compound  space group  method  result
Sn₂AuAgBa  I-4m2, tetragonal  r²SCAN  electron occupation of the 5s subshell per tin atom 1.6; DOS-weighted average of E − E_F over occupied Sn 5s states -7.35 eV; electron occupation of the 5p subshell per tin atom 3.3; DOS-weighted average of E − E_F over occupied Sn 5p states -2.55 eV
La₆N₅S  C2/m, monoclinic  r²SCAN  electron occupation of the 5d subshell per lanthanum atom 1.5; DOS-weighted average of E − E_F over occupied La 5d states -2.59 eV; electron occupation of the 4f subshell per lanthanum atom 0.2; DOS-weighted average of E − E_F over occupied La 4f states -2.24 eV; electron occupation of the 2p subshell per nitrogen atom 4.0; DOS-weighted average of E − E_F over occupied N 2p states -2.33 eV